Crystal  Space group  Case  Theory  D(E) averaged from about 0.4 eV below to about 0.4 eV above EF [states/eV per atom]
In9GaSn2  P4/mmm  neutral Sn-on-In antisite (site 2 of 4), 24-atom cell  PBEsol  0.486